{"formula": "FrYPo2", "sg": "P63/mmc", "case": "I substituting for Po, 6.25% I", "xc": "r²SCAN", "unit-cell parameter a [Å]": 4.639, "c-axis lattice parameter [Å]": 18.53, "⟨d_NN⟩ (dopant site, 3-fold coordination) [Å]": 3.296, "volumetric strain based on volume per atom [%]": -0.579}
{"formula": "Pt5Se8Te2", "sg": "P-3m1", "case": "S substituting for Se (site 3 of 4), 1 in 24", "xc": "r2SCAN+D3(BJ)", "unit-cell parameter a [Å]": 3.793, "c-axis lattice parameter [Å]": 25.90, "⟨d_NN⟩ (dopant site, 3-fold coordination) [Å]": 2.463, "volumetric strain based on volume per atom [%]": -0.151}